{"formula": "open-framework Si (Si24)", "sg": "Cmcm", "xc": "modified Tersoff (force field)", "remark": "doubtful: it relaxed to a cell whose proportions differ from the given one's by over 8%", "energy difference ΔE relative to the diamond-type (A4) structure [meV per atom]": 153.5}